DFT results

Q: What does r²SCAN give for Sr2RuNbO6 in I4/m (at T = 300 K)?
A: The phonon frequency below which 50% of the heat is carried for a grain size of 100 nm is 132 1/cm and the phonon frequency below which 90% of the heat is carried for a grain size of 100 nm is 315 1/cm.

Q: What does r2SCAN+rVV10 give for SnP2S6 in R3 (at T = 600 K)?
A: The phonon frequency below which 50% of the heat is carried for a grain size of 100 nm is 51 1/cm and the phonon frequency below which 90% of the heat is carried for a grain size of 100 nm is 88 1/cm.